Computed values

Q: What does r2SCAN meta-GGA give for Ti5MnIr6 (001) (space group P2/m) (6.6 Å film) (remark: not the ground state)?
A: The density of states within about 0.2 eV of the Fermi level is 0.648 states/eV per atom, the spin polarisation near the Fermi level is 23.43 % and the largest spin moment on one atom is 3.697 μB.

Task: estimate the DFT-LDA result for CsTlTe (11-20) (space group P3m1) (9.9 Å film).
Answer: electron affinity 2.3 eV

Task: estimate the HSE06 hybrid DFT result for a sheet of MnS2 (space group R-3m) (2 layers).
Answer: largest spin moment on one atom 3.340 μB

Q: What does DFT (PBEsol) give for Y2Pt2In3 (100) (space group C2/m) (9.5 Å film)?
A: The surface energy is 1.2 J/m2.

Task: estimate the r2SCAN+rVV10 result for the (100) surface of FrNa2SbS4 (space group I-42m) (7.3 Å film).
Answer: ionization energy 6.1 eV

Q: What does MGGAC give for a manganese atom occupying a magnesium lattice site in chalcopyrite magnesium germanium phosphide (1 in 8)?
A: The net spin moment of the cell is 4.983 μB and the largest spin moment on one atom is 4.339 μB.

Task: estimate the r2SCAN meta-GGA result for FrNaH2 (space group P4/nmm).
Answer: hole mass (harmonic mean over directions) 1.503 m_e

Task: estimate the HSEsol result for a (010) thin film of Mg2CuNiGe2 (about 12 Å thick ({001} on the underlying tetragonal axes), with In for the outermost Mg).
Answer: work function 4.4 eV